{"formula": "Cd₅SSe₃Te", "sg": "R3m, No. 160", "case": "+2.4% [112̄0] uniaxial strain", "xc": "Stillinger-Weber (force field)", "E(ε) − E(0) [meV per atom]": 3.641, "uniaxial stress (+ tensile, − compressive) [GPa]": 1.731}
{"formula": "NaLiSe", "sg": "P4/nmm", "xc": "PET-OMat-S (machine-learned potential)", "elastic constant C44 [GPa]": 20.73, "Poisson's ratio from the Hill-averaged bulk and shear moduli": 0.220, "speed of sound (longitudinal, polycrystalline) [km s⁻¹]": 4.332, "polycrystalline shear wave velocity [km s⁻¹]": 2.596, "Debye temperature (elastic) [K]": 313.2}
{"formula": "In₇N₃Sb₄", "sg": "R3, No. 146", "case": "pressurized to 2 GPa", "xc": "DFT (PBEsol)", "density of states N(E) averaged over approximately EF ± 0.4 eV [states/eV per atom]": 0.209}
{"formula": "B₇NP₆", "sg": "I4̄m2, No. 119", "case": "-3.6% [001] uniaxial strain", "xc": "PET-MAD-S 1.6 (machine-learned potential)", "mean atomic volume [Å³ per atom]": 10.6}
{"formula": "Sr₄SiGeO₈", "sg": "F222, No. 22", "case": "shear strain of +0.75% between the [100] and [001] directions", "xc": "DFT (PBEsol)", "remark": "without LO-TO splitting", "maximum zone-center phonon frequency (no LO-TO splitting) [cm-1]": 862}
{"formula": "Pd₃Se₂", "sg": "R32, No. 155", "case": "pressurized to 5 GPa", "xc": "DFT (PBEsol)", "mean atomic volume [Å³ per atom]": 17.6}
{"formula": "Ca₄Au", "sg": "Pm3̄m, No. 221", "xc": "HSE06 hybrid DFT", "mean atomic volume [Å³ per atom]": 39.9}
{"formula": "ordered GaAs₀.₅Sb₀.₅", "sg": "P4̄m2, No. 115", "case": "+2.25% (001) biaxial strain", "xc": "r2SCAN meta-GGA", "lowest q = 0 optical phonon frequency ν_opt (minus sign if imaginary) [cm-1]": 61.59, "average lattice thermal conductivity at room temperature [W/mK]": 19.32, "in-plane (⊥ c) lattice thermal conductivity at room temperature [W/mK]": 20.84, "phonon thermal conductivity along the c-axis at room temperature [W/mK]": 16.26, "κl,avg (300 K, no isotope scattering) [W/mK]": 19.70}
{"formula": "CuGaSiSe₄", "sg": "I4̄, No. 82", "xc": "DFT (PBEsol)", "mh* (harmonic average over directions) [mₑ]": 0.341, "GH [GPa]": 25.97, "Hill Young's modulus EH [GPa]": 65.14, "elastic constant C11 [GPa]": 67.90, "elastic constant C12 [GPa]": 23.36}
{"formula": "perovskite KZnF3", "sg": "Pm-3m", "xc": "DD-RSH-CAM", "theoretical VBM–CBM gap [eV]": 10.52}
{"formula": "AcHgO₆I", "sg": "P312, No. 149", "case": "biaxially strained by +3% in the (0001) plane, cell otherwise fixed", "xc": "DFT (PBEsol)", "remark": "without LO-TO splitting", "maximum zone-center phonon frequency (no LO-TO splitting) [cm-1]": 648}
{"formula": "CaAl₂B₂O₇", "sg": "R32, No. 155", "case": "pressurized to 4 GPa", "xc": "DFT (PBEsol)", "mean atomic volume [Å³ per atom]": 12.6}
{"formula": "NiAgPb₄", "sg": "P4/mmm, No. 123", "xc": "r2SCAN+rVV10", "density of states N(E) averaged over approximately EF ± 0.2 eV [states/eV per atom]": 0.500}
{"formula": "Ca₂InCuP₂", "sg": "P6̄m2, No. 187", "xc": "HSE06 hybrid DFT", "formation enthalpy [eV per atom]": -0.54}
{"formula": "Hf₃Se₂", "sg": "I4/mmm, No. 139", "case": "+0.5% [110] uniaxial strain", "xc": "HSE06+D3(BJ)", "remark": "without LO-TO splitting", "maximum zone-center phonon frequency (no LO-TO splitting) [cm-1]": 217}
{"formula": "LuY3Ag2", "sg": "P4/mmm", "xc": "DFT (PBEsol)", "density of states N(E) averaged over approximately EF ± 0.2 eV [states/eV per atom]": 0.928, "GH [GPa]": 30.29, "Hill Young's modulus EH [GPa]": 77.74, "elastic constant C11 [GPa]": 95.20, "elastic constant C12 [GPa]": 42.60, "elastic constant C13 [GPa]": 45.11}
{"formula": "In₃SbSe₂", "sg": "Fmmm, No. 69", "xc": "DFT (PBEsol)", "density of states N(E) averaged over approximately EF ± 0.4 eV [states/eV per atom]": 0.333}
{"formula": "LuMoN₃", "sg": "Cmcm, No. 63", "xc": "mBEEF", "remark": "doubtful: it includes the strain energy of another functional's geometry", "formation enthalpy [eV per atom]": -1.01}
{"formula": "La₂MgScNi₄Ga₄", "sg": "C2/m, No. 12", "xc": "PET-OMat-S (machine-learned potential)", "mean atomic volume [Å³ per atom]": 18.5}
{"formula": "HgGaBr₄", "sg": "P1̄, No. 2", "case": "pressurized to 1.5 GPa", "xc": "r2SCAN+D3(BJ)", "remark": "without LO-TO splitting", "maximum zone-center phonon frequency (no LO-TO splitting) [cm-1]": 298}
{"formula": "KNbO₃ (potassium metaniobate)", "sg": "P4mm, No. 99", "case": "-4.5% [001] uniaxial strain", "xc": "r2SCAN meta-GGA", "theoretical Eg^dir [eV]": 2.636}
{"formula": "Co₂Ir₂Sb₄TeSe₃", "sg": "P1, No. 1", "xc": "revPBE0", "remark": "doubtful: it includes the strain energy of another functional's geometry", "E_mix (ref. Ir₄Sb₄TeSe₃ and Co₄Sb₄TeSe₃, both R3) [meV per atom]": 2.748}
{"formula": "LiZrRhSi", "sg": "F4̄3m, No. 216", "xc": "BEEF-vdW", "mean atomic volume [Å³ per atom]": 14.8}
{"formula": "BiSbSSe₂", "sg": "Cm, No. 8", "xc": "optB86b-vdW", "mh* (harmonic average over directions) [mₑ]": 0.601}